Computed values

calcium tin zinc oxide CaSn₂ZnO₄ [I4mm], (001) in-plane biaxial strain of +1% by vdW-DF-C09 → computed band gap 1.5 eV